1. adsorbate-free Co (0001) facet, surface Co atom (bonded to 9 Co, and to S of the adsorbate; 0.1 Å above the adsorbate-free surface's top heavy atom; one of 3 alike) beside reacted SOCl2 (split into S (on Co), O (on Co) and 2 × Cl (on Co)), surface coverage 1.19 nm⁻²: RPBE ΔSCF on r2SCAN+rVV10 geometries (remark: its calibration, in a metal, may not carry over; other products may be lower; about the mean of a spin-split line) Co 2p3/2 BE (vs. EF, one-point calibration to experiment) 778.17 eV